Simulation summary

| Crystal | Space group | System | Theory | Remark | Result |
|---|---|---|---|---|---|
| theta-aluminum oxide | C2/m, monoclinic | Hf-H pair (Hf_Al–H_i), charge +1, spin 1/2, on the Al site with 6 O at a mean 1.93 Å, about Cs symmetry, nucleus: Al with 6 O at 1.88 to 2.00 Å, 4.75 Å from the atom with the most spin | hybrid DFT (HSE06) | this charge is never the stable one; the isotropic part lacks core polarization | smallest-magnitude principal value of the ²⁷Al hyperfine tensor 20.3 MHz; principal ²⁷Al hyperfine coupling of second-largest magnitude 20.4 MHz; largest-magnitude principal value of the ²⁷Al hyperfine tensor 24.0 MHz |
| C on Si's site near the interface of pseudomorphic Si0.75Ge0.25 on Si(001) | - | 2.0 Å into the Si from interface 1, at a site bonded to 4 Si | TASK | one site in one model; shallow levels aren't counted | stable charge state q for E_F anywhere in the Si0.75Ge0.25 band gap 0.00 e |